Si, Sb–H complex (Sb_Si–H_i), net spin moment: 0 μB for charge +2, 1 μB for charge +1
functional: DFT (r2SCAN)
remark: one charge is never the lowest (negative U); the pair isn't bound at some charges; such barriers missed their lab check, and real ones can be far lower
ΔE_b for e⁻ capture (Marcus), initial charge state +2: 0.80 eV
height of the crossing point above the initial-state minimum in the configuration coordinate diagram, hole capture at q = +1: 0.58 eV
Marcus-theory energy barrier to hole capture, initial charge +1: 0.45 eV

bixbyite In2O3 in #206, O monovacancy (VO), net spin moment: 0 μB for charge +2, 1 μB for charge +1
functional: HISS
remark: the host also self-traps holes; from an extrapolated curve; such barriers missed their lab check, and real ones can be far lower
Marcus-theory energy barrier to hole capture, initial charge +1: 2.06 eV

monoclinic ZrO2, Al-on-Zr substitution (AlZr), net spin moment: 1 μB for charge 0, 0 μB for charge -1
functional: hybrid DFT (HSE06)
remark: the same atoms are lower as another defect; from an extrapolated curve; such barriers missed their lab check, and real ones can be far lower
ΔE_b for e⁻ capture (Marcus), initial charge state 0: 1.77 eV

zinc-blende SiGe in F-43m, B on Si's site next to a vacancy of Ge, an ordered alloy, net spin 1 μB at charge 0 and 0 μB at charge -1
functional: hybrid DFT (HSE06)
remark: the same atoms are lower as another defect; the spin is unsure; such barriers missed their lab check, and real ones can be far lower
ΔE_b for e⁻ capture (Marcus), initial charge state 0: 0.14 eV
Marcus-theory energy barrier to hole capture, initial charge -1: 0.03 eV

4H-SiC, W-on-Si substitution (WSi), at a cubic (k) Si lattice site, total spin moment 0 μB in the +2 charge state and 1 μB in the +1 charge state
functional: hybrid DFT (HSE06)
remark: such barriers missed their lab check, and real ones can be far lower
ΔE_b for e⁻ capture (Marcus), initial charge state +2: 2.36 eV
height of the crossing point above the initial-state minimum in the configuration coordinate diagram, hole capture at q = +1: 0.36 eV
Marcus-theory energy barrier to hole capture, initial charge +1: 0.37 eV

GaN, Mn-on-Ga substitution (MnGa), net spin moment: 3 μB for charge +1, 4 μB for charge 0
functional: hybrid DFT (HSE06)
remark: such barriers missed their lab check, and real ones can be far lower
ΔE_b for e⁻ capture (Marcus), initial charge state +1: 1.10 eV
Marcus-theory energy barrier to hole capture, initial charge 0: 0.02 eV

monoclinic HfO2 in #14, Ti interstitial (Ti_i), net spin moment: 0 μB for charge +2, 1 μB for charge +1
functional: DFT (r2SCAN)
remark: the spin is unsure; a lower electronic state was found; such barriers missed their lab check, and real ones can be far lower
ΔE_b for e⁻ capture (Marcus), initial charge state +2: 0.07 eV

β-Ga2O3 in #12, Ga monovacancy (VGa), Ga site surrounded by 4 O atoms averaging 1.84 Å away, m_tot(q = -1) = 2 μB, m_tot(q = -2) = 1 μB, q = -2 not in its ground-state configuration
functional: DD-r²SCAN
remark: one charge is never the lowest (negative U); such barriers missed their lab check, and real ones can be far lower
ΔE_b for e⁻ capture (Marcus), initial charge state -1: 0.23 eV

AlN, Y–vacancy complex (YAl–VAl), total magnetic moment 2 μB for q = +1 and 3 μB for q = 0, metastable configuration at q = +1
functional: DD-r²SCAN
remark: the same atoms are lower as another defect; may be a broken-symmetry spin state; the spin is unsure; such barriers missed their lab check, and real ones can be far lower
Marcus-theory energy barrier to hole capture, initial charge 0: 0.14 eV

α-Al2O3, H interstitial (H_i), net spin moment: 0 μB for charge +1, 1 μB for charge 0
functional: HISS
remark: one charge is never the lowest (negative U); other motions may carry the capture; one vibration describes it poorly; from an extrapolated curve; such barriers missed their lab check, and real ones can be far lower
Marcus-theory energy barrier to hole capture, initial charge 0: 0.25 eV

α-quartz SiO2 in #154, Au interstitial (Au_i), total magnetic moment 1 μB for q = 0 and 0 μB for q = -1, metastable configuration at q = 0
functional: HISS
remark: one charge is never the lowest (negative U); such barriers missed their lab check, and real ones can be far lower
Marcus-theory energy barrier to hole capture, initial charge -1: 1.95 eV

ZrHfO4 in #7, Co-on-Hf substitution (CoHf), net spin moment: 4 μB for charge -1, 3 μB for charge -2
functional: DFT (r2SCAN)
remark: a real capture probably passes through an excited state; such barriers missed their lab check, and real ones can be far lower
ΔE_b for e⁻ capture (Marcus), initial charge state -1: 0.99 eV

Ge, Se at a substitutional site (SeGe), net spin moment: 0 μB for charge +2, 1 μB for charge +1
functional: DD-r²SCAN
remark: such barriers missed their lab check, and real ones can be far lower
ΔE_b for e⁻ capture (Marcus), initial charge state +2: 2.38 eV
height of the crossing point above the initial-state minimum in the configuration coordinate diagram, hole capture at q = +1: 0.29 eV
Marcus-theory energy barrier to hole capture, initial charge +1: 0.32 eV

β-Si3N4, Ge–vacancy complex (GeSi–VN), N site surrounded by 3 Si atoms averaging 1.73 Å away, m_tot(q = +1) = 0 μB, m_tot(q = 0) = 1 μB, q = +1 not in its ground-state configuration
functional: hybrid DFT (HSE06)
remark: such barriers missed their lab check, and real ones can be far lower
ΔE_b for e⁻ capture (Marcus), initial charge state +1: 1.16 eV
height of the crossing point above the initial-state minimum in the configuration coordinate diagram, hole capture at q = 0: 0.80 eV
Marcus-theory energy barrier to hole capture, initial charge 0: 0.61 eV

hexagonal La2O3, Mn-on-La substitution (MnLa), total magnetic moment 3 μB for q = +1 and 4 μB for q = 0, metastable configuration at q = 0
functional: hybrid DFT (HSE06)
remark: one charge is never the lowest (negative U); the host also self-traps holes; such barriers missed their lab check, and real ones can be far lower
Marcus-theory energy barrier to hole capture, initial charge 0: 0.00 eV

ZnGaInO4 in #10, N-on-O substitution (NO), ordered-cation cell, O site, neighbours 2 Ga + 2 Zn, d_avg = 1.99 Å, M = 2 μB (q = +1), M = 1 μB (q = 0), metastable at q = 0
functional: DFT (r2SCAN)
remark: one charge is never the lowest (negative U); from an extrapolated curve; such barriers missed their lab check, and real ones can be far lower
ΔE_b for e⁻ capture (Marcus), initial charge state +1: 0.51 eV
height of the crossing point above the initial-state minimum in the configuration coordinate diagram, hole capture at q = 0: 0.07 eV
Marcus-theory energy barrier to hole capture, initial charge 0: 0.07 eV